Calculated properties

According to HSEsol, the (110) surface of yttrium scandium nitride (YScN2) (I4_1/amd) (slab thickness = 6.6 Å) has a CBM depth below vacuum of 1.61 eV.